DFT results

At the AM05 level, ZrPtGe (F-43m) shows a hole mass (harmonic mean over directions) of 0.388 m_e.

According to r2SCAN, Ba2CaZn3O3S3 (R3) has a hole mass (harmonic mean over directions) of 0.534 m_e, a highest zone-centre vibration of the computed cell of 544.9 cm⁻¹ and an energy of mixing from BaZnOS and CaZnOS in the P3m1 structure of -4.833 meV/atom.

At the mTASK level, Ca4AsSeSCl (I-4m2) (remark: doubtful) shows a hole mass (harmonic mean over directions) of 0.705 m_e.

At the PBEsol level, Cs2PoI6 (I4/m) (remark: doubtful) shows a hole mass (harmonic mean over directions) of 0.992 m_e.

At the r2SCAN level, InAl3P2Sb2 (Cm) shows a hole mass (harmonic mean over directions) of 0.227 m_e.

At the PBEsol level, PbCd3S4 (I-42m) shows a hole mass (harmonic mean over directions) of 1.016 m_e, a shear modulus (Hill average) of 7.02 GPa, a Young's modulus (Hill average) of 20.19 GPa, an elastic constant C11 of 64.42 GPa, an elastic constant C12 of 49.96 GPa and an elastic constant C13 of 49.57 GPa.

At the rev-vdW-DF2 level, HgZn4S5 (I-4m2) shows a hole mass (harmonic mean over directions) of 0.308 m_e.

According to r²SCAN+D4, CaGa2SiP4 (I-42m) has a hole mass (harmonic mean over directions) of 0.514 m_e.